compound & case & theory & remark & distance from Ca to C (the 2 nearest C) [Å] & stretching force constant between Ca and C (the 2 nearest C) [eV/Å²] & distance from Ca to C (the 3rd to 4th nearest C) [Å] & stretching force constant between Ca and C (the 3rd to 4th nearest C) [eV/Å²] \\
\hline
cubic diamond (carbon) & substitutional Ca, defect charge -1, spin magnetic moment 1 μ$_{B}$ & DFT-HSE06 & from a small supercell, whose images affect the defect strongly & 1.88 & 27.7 & 2.01 & 21.4 \\